Simulation summary

VKOF$_{3}$ (Cmc2$_{1}$) by r2SCAN+rVV10 → heat of formation -3.1 eV/atom
MoSCl (F$\bar{4}$3m) by rev-vdW-DF2 → heat of formation -1.0 eV/atom
Ba2ZnB6O12 (R-3) by r²SCAN → heat of formation -2.7 eV/atom
UAg$_{2}$Cl$_{6}$ (P$\bar{3}$) by r2SCAN+rVV10 → heat of formation -1.5 eV/atom
InPdTm (P$\bar{6}$2m) by PBE → heat of formation -0.8 eV/atom
V5N2H4 (I4/mmm) by PBE → heat of formation -0.5 eV/atom
CrKCl$_{2}$ (I4/mcm) by r2SCAN+U → heat of formation -1.4 eV/atom
Ag2HgSnS4 (I-4) by r2SCAN+rVV10 → heat of formation -0.3 eV/atom
TiMoBC (Cmcm) by PBE → heat of formation -0.7 eV/atom
LiPrTiO4 (P4/nmm) by r²SCAN → heat of formation -3.3 eV/atom
K₃TiAs₂ (#72) by r²SCAN → heat of formation -0.7 eV/atom
Ac$_{2}$OC$_{2}$N$_{4}$ (C2/c) by PBE → heat of formation -1.3 eV/atom
ZrNa$_{2}$Cl$_{6}$ (P$\bar{3}$1m) by HSE06+D3 → heat of formation -2.1 eV/atom; vs expt.: ZrNa2Cl6 (P-3m1): formation enthalpy = -1835 kJ/mol (298 K)
VTiAgS$_{4}$ (Imma) by r²SCAN → heat of formation -1.1 eV/atom
Pd2AlSi (P21) by r²SCAN → heat of formation -0.7 eV/atom
CaSnN₂ (#194) by r²SCAN → heat of formation -0.6 eV/atom